clean W(110), reaction Hf(NEtMe)4 → Hf(NEtMe)3* + NEtMe* (Hf(NEtMe)4 = tetrakis(ethylmethylamido)hafnium) at a full inhibitor layer of butanethiol (bound by BuSH → C4H9S* + ½ H2; 6.1 per nm²), less one molecule per cell,, cell footprint 1.48 nm² by optB88-vdW//r2SCAN+rVV10 (remark: not checked against measurements; from a constrained structure, not a true saddle; the reference layer relaxed to a lower form) → apparent activation energy relative to the separated reactants 6.18 eV, transition-state energy relative to the adsorbed state 7.14 eV, transition-state energy difference between the inhibited and uninhibited surfaces (inhibited − uninhibited, each at its best site) 8.86 eV
bare TiN(100) surface, reaction RuCpEt(CO)2 → Ru(C5H5)Et(CO)* + CO* (RuCpEt(CO)2 = dicarbonyl(cyclopentadienyl)(ethyl)ruthenium) at a full inhibitor layer of acetylacetone (enol) (bound by Hacac → C5H7O2* + ½ H2; 3.4 per nm²), cell footprint 1.78 nm² by optB88-vdW//r2SCAN+rVV10 (remark: not checked against measurements; from a constrained structure, not a true saddle) → apparent activation energy relative to the separated reactants 3.53 eV, transition-state energy difference between the inhibited and uninhibited surfaces (inhibited − uninhibited, each at its best site) 4.03 eV
amorphous HfO<sub>2</sub> with 6.7×10¹⁴ OH/cm², reaction [C8H17O3P]H* + Hf(NMe2)4 → [C8H17O3P]Hf(NMe2)3* + HNMe2 (Hf(NMe2)4 = tetrakis(dimethylamido)hafnium) at a full inhibitor layer of octylphosphonic acid (bound by OctPO3H2 + OH* → PC8H17O3* + H* + H2O; 5.0 per nm²), less one molecule per cell,, cell footprint 1.19 nm² by HSE06-D3(BJ)//r2SCAN+rVV10 (remark: not checked against measurements; from a constrained structure, not a true saddle; one patch of a glass that a learned potential made; the reference layer relaxed to a lower form) → apparent activation energy relative to the separated reactants 3.98 eV, transition-state energy relative to the adsorbed state 4.73 eV
clean Cu(111), reaction Ir(MeCp)(chd) → C12H14Ir* + H* (by C-H scission; Ir(MeCp)(chd) = (1,3-cyclohexadiene)(methylcyclopentadienyl)iridium) at a full inhibitor layer of aniline (bound by aniline → C6H6N* + ½ H2; 5.4 per nm²), cell footprint 1.48 nm² by r2SCAN+rVV10 (remark: not checked against measurements; a surface atom is drawn up, over an unknown barrier; from a constrained structure, not a true saddle) → apparent activation energy relative to the separated reactants 2.57 eV, transition-state energy relative to the adsorbed state 3.08 eV, transition-state energy difference between the inhibited and uninhibited surfaces (inhibited − uninhibited, each at its best site) 2.45 eV